First-principles data

According to r2SCAN, BaMnPdAs2 (P4/mmm) has a ΔHf of -0.89 eV/atom.
According to PBE, anatase HfO2 (I41/amd) has a ΔHf of -3.46 eV/atom. Experiment gives HfO2 (phase not stated) a formation enthalpy of -1113.7 kJ/mol.
At the r2SCAN+U level, Li₂Fe₅O₈ (No. 1) shows a ΔHf of -1.73 eV/atom.
At the r2SCAN+U+rVV10 level, iron(III) oxide bromide (FeOBr) (No. 14) shows a ΔHf of -1.14 eV/atom.
According to r2SCAN+U, Fe₇TiO₁₂ (No. 166) has a ΔHf of -1.87 eV/atom.
At the r2SCAN level, Th₃InN (No. 221) shows a ΔHf of -0.84 eV/atom.
At the r2SCAN+D4 level, BTeOF₇ (No. 2) shows a ΔHf of -2.36 eV/atom.
At the r2SCAN level, TiNbAs (No. 129) shows a ΔHf of -0.71 eV/atom.
At the r2SCAN level, CsSb₂F₇ (No. 12) shows a ΔHf of -2.61 eV/atom.
According to r2SCAN+U, LuFeO₂(OH)₂ (No. 9) has a ΔHf of -2.15 eV/atom.
According to HSE06, Ag₇ZrF₁₅ (No. 8) has a ΔHf of -1.74 eV/atom.
At the r2SCAN level, Fe₃CuBe₂Si₂ (No. 115) shows a ΔHf of -0.16 eV/atom.
At the r2SCAN level, K2HfO3 (P63/mcm) shows a ΔHf of -2.72 eV/atom.
At the PBE level, Ta₄OsSi (No. 124) (NSP calculation) shows a ΔHf of -0.30 eV/atom.
According to r2SCAN, LaCoSi (I41md) has a ΔHf of -0.49 eV/atom.
According to HSE06, BaFeH8 (I-4m2) has a ΔHf of -0.17 eV/atom.